First-principles data

transition-state theory on r²SCAN+rVV10 predicts that H2 adsorbed on a full inhibitor layer of (dimethylamino)trimethylsilane (bound by SiMe3(NMe2) + H* → SiC3H9* + C2H7N; 2.8 per nm²) on OH-terminated amorphous SiO$_{2}$ (4.1 OH nm⁻²) (1.45 nm² cell) (remark: this method missed its lab check on layers' densities and losses; one patch of a glass that a learned potential made; the slab has a lower form) has a log10(ν$_{des}$ / s⁻¹) for desorption of the intact molecule at 250 °C of 11.2, a log10(k$_{des}$/s⁻¹) for molecular desorption at 150 °C of 11.9, a log10(k$_{des}$/s⁻¹) for molecular desorption at 250 °C of 11.8, a log10(k$_{des}$/s⁻¹) for molecular desorption at 350 °C of 11.7 and a log10(k$_{des}$/s⁻¹) for molecular desorption at 450 °C of 11.6.
transition-state theory on r²SCAN+rVV10 predicts that MoO2Cl2 adsorbed on a full inhibitor layer of trichloro(propyl)silane (bound by Si(nPr)Cl3 → SiC3H7Cl2* + Cl*; 1.7 per nm²) on bare TiN(100) (1.78 nm² cell) (remark: not checked against measurements; with estimated vibrations) has a log10(ν$_{des}$ / s⁻¹) for desorption of the intact molecule at 400 °C of 19.1.
transition-state theory on r²SCAN+rVV10 predicts that H2 adsorbed on (0001) surface of cobalt with all fcc hollow sites occupied by hydrogen atoms (0.84 nm² cell) (remark: not checked against measurements) has a log10(ν$_{des}$ / s⁻¹) for desorption of the intact molecule at 250 °C of 11.3, a log10(k$_{des}$/s⁻¹) for molecular desorption at 150 °C of 11.8, a log10(k$_{des}$/s⁻¹) for molecular desorption at 250 °C of 11.7, a log10(k$_{des}$/s⁻¹) for molecular desorption at 350 °C of 11.6 and a log10(k$_{des}$/s⁻¹) for molecular desorption at 450 °C of 11.6.
transition-state theory on r²SCAN+rVV10 gives H2 adsorbed on (0001) surface of ruthenium with all fcc hollow sites occupied by hydrogen atoms (1.01 nm² cell) (remark: not checked against measurements) a log10(ν$_{des}$ / s⁻¹) for desorption of the intact molecule at 250 °C of 11.2, a log10(k$_{des}$/s⁻¹) for molecular desorption at 150 °C of 11.7, a log10(k$_{des}$/s⁻¹) for molecular desorption at 250 °C of 11.7, a log10(k$_{des}$/s⁻¹) for molecular desorption at 350 °C of 11.6 and a log10(k$_{des}$/s⁻¹) for molecular desorption at 450 °C of 11.5.
transition-state theory on r²SCAN+rVV10 gives MoCl5 adsorbed on a full inhibitor layer of ethanol (bound by EtOH + OH* → C2H5O* + H2O; 4.1 per nm²) on amorphous TiO2 with 4.1 OH per nm² (1.46 nm² cell) (remark: not checked against measurements; one patch of a glass that a learned potential made; with estimated vibrations) a log10(ν$_{des}$ / s⁻¹) for desorption of the intact molecule at 400 °C of 18.6 and a log10(k$_{des}$/s⁻¹) for molecular desorption at 550 °C of 9.7.
transition-state theory on r²SCAN+rVV10 gives bis(ethylcyclopentadienyl)ruthenium adsorbed on a full inhibitor layer of bis(dimethylamino)dimethylsilane (bound by SiMe2(NMe2)2 + H* → SiC4H12N* + C2H7N; 1.7 per nm²), less one molecule per cell, on OH-terminated amorphous HfO$_{2}$ (6.7 OH nm⁻²) (1.19 nm² cell) (remark: not checked against measurements; one patch of a glass that a learned potential made; with estimated vibrations) a log10(ν$_{des}$ / s⁻¹) for desorption of the intact molecule at 250 °C of 18.2.
transition-state theory on r²SCAN+rVV10 gives H2 adsorbed on a full inhibitor layer of ethanol (bound by EtOH + OH* → C2H5O* + H2O; 5.6 per nm²) on Cu2O(100) with 5.6 bridging OH per nm² (a model of copper's native oxide) (1.43 nm² cell) (remark: this method missed its lab check on layers' densities and losses) a log10(ν$_{des}$ / s⁻¹) for desorption of the intact molecule at 250 °C of 11.6, a log10(k$_{des}$/s⁻¹) for molecular desorption at 150 °C of 12.2, a log10(k$_{des}$/s⁻¹) for molecular desorption at 250 °C of 12.1, a log10(k$_{des}$/s⁻¹) for molecular desorption at 350 °C of 12.0 and a log10(k$_{des}$/s⁻¹) for molecular desorption at 450 °C of 11.9.
transition-state theory on r²SCAN+rVV10 gives HfCl4 adsorbed on a full inhibitor layer of acetylacetone (enol) (bound by Hacac + OH* → C5H7O2* + H2O; 2.8 per nm²), less one molecule per cell, on OH-covered wurtzite CoO(0001) (5.7 bridging OH/nm²) as a model for the native oxide on Co (1.40 nm² cell) (remark: not checked against measurements; with estimated vibrations) a log10(ν$_{des}$ / s⁻¹) for desorption of the intact molecule at 250 °C of 17.9.
transition-state theory on r²SCAN+rVV10 predicts that H2 adsorbed on a full inhibitor layer of bis(dimethylamino)dimethylsilane (bound by SiMe2(NMe2)2 + H* → SiC4H12N* + C2H7N; 3.1 per nm²) on OH-terminated amorphous Ta$_{2}$O$_{5}$ (4.7 OH nm⁻²) (1.27 nm² cell) (remark: this method missed its lab check on layers' densities and losses; one patch of a glass that a learned potential made; the slab has a lower form) has a log10(ν$_{des}$ / s⁻¹) for desorption of the intact molecule at 250 °C of 11.3, a log10(k$_{des}$/s⁻¹) for molecular desorption at 150 °C of 12.0, a log10(k$_{des}$/s⁻¹) for molecular desorption at 250 °C of 11.9, a log10(k$_{des}$/s⁻¹) for molecular desorption at 350 °C of 11.8 and a log10(k$_{des}$/s⁻¹) for molecular desorption at 450 °C of 11.7.
transition-state theory on r²SCAN+rVV10 predicts that H2 adsorbed on amorphous Si3N4 with 4.3 NH2 and 4.3 NH per nm², carrying the product of RuO4 → RuO4* (with new covalent bonds) (1.16 nm² cell) (remark: not checked against measurements; one patch of a glass that a learned potential made; the precursor's own reaction is doubtful; the slab has a lower form) has a log10(ν$_{des}$ / s⁻¹) for desorption of the intact molecule at 250 °C of 12.9, a log10(k$_{des}$/s⁻¹) for molecular desorption at 150 °C of 12.9, a log10(k$_{des}$/s⁻¹) for molecular desorption at 250 °C of 12.9, a log10(k$_{des}$/s⁻¹) for molecular desorption at 350 °C of 12.9 and a log10(k$_{des}$/s⁻¹) for molecular desorption at 450 °C of 12.9.
transition-state theory on r²SCAN+rVV10 gives H2 adsorbed on a full inhibitor layer of methanesulfonic acid (bound by MeSO3H → CH3SO3* + ½ H2; 6.1 per nm²) on clean W(110) (1.48 nm² cell) (remark: this method missed its lab check on layers' densities and losses) a log10(ν$_{des}$ / s⁻¹) for desorption of the intact molecule at 250 °C of 12.7, a log10(k$_{des}$/s⁻¹) for molecular desorption at 150 °C of 12.9, a log10(k$_{des}$/s⁻¹) for molecular desorption at 250 °C of 12.9, a log10(k$_{des}$/s⁻¹) for molecular desorption at 350 °C of 12.8 and a log10(k$_{des}$/s⁻¹) for molecular desorption at 450 °C of 12.8.